First-principles data

Compound; Symmetry; Case; Functional; Result
IrRh2Co9; P-62m; biaxial ε∥ = +1.5%, (0001) plane; MACE-MPA-0 (machine-learned potential); "total energy per atom referenced to zero strain 7.595 meV per atom; half-trace of the in-plane stress tensor (compression negative) 6.491 GPa"
CuGaSe2; P63/mmc; biaxial ε∥ = +1.5%, (0001) plane; MACE-MPA-0 (machine-learned potential); "total energy per atom referenced to zero strain 2.748 meV per atom; half-trace of the in-plane stress tensor (compression negative) 1.215 GPa"
MgZn3O4; I-42m; under biaxial strain of +1.5% in the (001) plane, other dimensions fixed; PET-OMAD-S (machine-learned potential); "total energy per atom referenced to zero strain 4.614 meV per atom; half-trace of the in-plane stress tensor (compression negative) 4.036 GPa"
ZrTi3Si2Ge2; Pm; biaxial ε∥ = -1.6%, (010) plane; MACE-MPA-0 (machine-learned potential); "total energy per atom referenced to zero strain 7.374 meV per atom; half-trace of the in-plane stress tensor (compression negative) -4.692 GPa"
IrAl3; R-3m; -2.4% uniaxial strain parallel to [1-100]; PET-OMAD-S (machine-learned potential); "total energy per atom referenced to zero strain 4.429 meV per atom; stress along the uniaxial loading direction (positive for tension) -3.868 GPa"
InGa3Al2N6; Pm; +2% uniaxial strain along [010], other dimensions held; DFT (r2SCAN); "total energy per atom referenced to zero strain 4.839 meV per atom; stress along the uniaxial loading direction (positive for tension) 6.793 GPa"
Al5AsSb4; R3m; under biaxial strain of +2% in the (0001) plane, other dimensions fixed; PET-OMat-S (machine-learned potential); "total energy per atom referenced to zero strain 8.658 meV per atom; half-trace of the in-plane stress tensor (compression negative) 2.303 GPa"
LiAgClBr; P4/mmm; +2.4% biaxial strain in the (100) plane; PBE+D3; "total energy per atom referenced to zero strain 4.339 meV per atom; half-trace of the in-plane stress tensor (compression negative) 1.336 GPa"
Sr2MgB2O6; C2/m; biaxial ε∥ = +1.5%, (010) plane; DFT (PBE); "total energy per atom referenced to zero strain 2.620 meV per atom; half-trace of the in-plane stress tensor (compression negative) 2.632 GPa"
GeSnO4; Cmmm; -1.5% uniaxial strain parallel to [010]; DFT (LDA); "total energy per atom referenced to zero strain 3.339 meV per atom; stress along the uniaxial loading direction (positive for tension) -6.910 GPa"
2H-SiC; -; -3% uniaxial strain parallel to [1-100]; PET-MAD-S 1.6+D3(BJ) (machine-learned potential); "total energy per atom referenced to zero strain 12.82 meV per atom; stress along the uniaxial loading direction (positive for tension) -13.50 GPa"
2H-PbI2; -; biaxial ε∥ = -2.25%, (0001) plane; PBE+D3(BJ); "total energy per atom referenced to zero strain 3.651 meV per atom; half-trace of the in-plane stress tensor (compression negative) -0.637 GPa"
WTi3Si4; Pmm2; -1.5% uniaxial strain along [001]; PET-MAD-S 1.6 (machine-learned potential); "total energy per atom referenced to zero strain 1.110 meV per atom; stress along the uniaxial loading direction (positive for tension) -1.240 GPa"
Al4AsSb3; I-42m; biaxial ε∥ = -1.2%, (001) plane; PET-OMAD-S (machine-learned potential); "total energy per atom referenced to zero strain 2.056 meV per atom; half-trace of the in-plane stress tensor (compression negative) -1.011 GPa"
In3GaSe3S; P3m1; biaxial ε∥ = -1.5%, (0001) plane; DFT (LDA); "total energy per atom referenced to zero strain 3.551 meV per atom; half-trace of the in-plane stress tensor (compression negative) -1.473 GPa"
Hg2SSe; P3m1; -1% uniaxial strain parallel to [0001]; Stillinger-Weber (force field); "total energy per atom referenced to zero strain 0.562 meV per atom; stress along the uniaxial loading direction (positive for tension) -0.673 GPa"
A15 Ta3Sn; -; biaxial ε∥ = -1.2%, (001) plane; MACE-MPA-0 (machine-learned potential); "total energy per atom referenced to zero strain 5.590 meV per atom; half-trace of the in-plane stress tensor (compression negative) -4.140 GPa"
Cu2AuAg; Pmm2; +1% biaxial strain in the (001) plane, other dimensions held; DFT (PBE); "total energy per atom referenced to zero strain 2.665 meV per atom; half-trace of the in-plane stress tensor (compression negative) 2.658 GPa"
Ba2SnTiO6; P4/mmm; biaxial ε∥ = -1.6%, (001) plane; DFT (PBE); "total energy per atom referenced to zero strain 7.145 meV per atom; half-trace of the in-plane stress tensor (compression negative) -5.094 GPa"
ScLuO3; P3m1; under biaxial strain of +3.6% in the (0001) plane, other dimensions fixed; SevenNet-0 (machine-learned potential); "total energy per atom referenced to zero strain 37.82 meV per atom; half-trace of the in-plane stress tensor (compression negative) 12.77 GPa"
Ga2AlAs3; I-4m2; [110] axis strained by +3%, remaining dimensions unchanged; SevenNet-l3i5+D3(BJ) (machine-learned potential); "total energy per atom referenced to zero strain 5.899 meV per atom; stress along the uniaxial loading direction (positive for tension) 2.765 GPa"
beta-K2CO3; -; +1% uniaxial strain parallel to [010]; SevenNet-0 (machine-learned potential); "total energy per atom referenced to zero strain 0.255 meV per atom; stress along the uniaxial loading direction (positive for tension) 0.495 GPa"
Cd4HgS2Te3; Cm; biaxial ε∥ = +2%, (100) plane; DFT (PBE); "total energy per atom referenced to zero strain 4.401 meV per atom; half-trace of the in-plane stress tensor (compression negative) 1.183 GPa"
γ-TiAl; P4/mmm; +1.2% biaxial strain in the (100) plane; MACE-MPA-0 (machine-learned potential); "total energy per atom referenced to zero strain 3.595 meV per atom; half-trace of the in-plane stress tensor (compression negative) 2.929 GPa"